Simulation summary

Calculations on Ni at the coincidence interface of Rh(111) with two sheets of graphene (Rh-site substitution (most open site), one solute atom every 0.81 nm², 13:16 lattice match of surface cells, rotated 13.9°, graphene under -1.6% and -1.6% strain) with r²SCAN+rVV10 (remark: not checked against measurements; an idealized interface, with no sites tried inside the graphene) yield a dopant or impurity segregation energy, bulk Rh substitutional site as zero (negative if trapped) of -0.17 eV.
With DFT (r2SCAN), we obtain for niobium impurity at the CSL Σ5 (210)[001] symmetric tilt boundary in fcc rhodium (0.81 nm² per solute atom) (remark: this method missed its lab check) an impurity segregation energy from substitutional solution in bulk rhodium, energetically most favourable site (negative if bound) of -0.11 eV.